With CAM-B3LYP, we obtain for ordered MgSnSe1.5Te0.5 (Cm) a calculated minimum direct energy gap of 3.141 eV. Calculations on Sn2Ru2LaSr (P4mm) with optB88-vdW (remark: doubtful: it includes the strain energy of another functional's geometry) yield a ΔH_f of -0.4 eV per atom.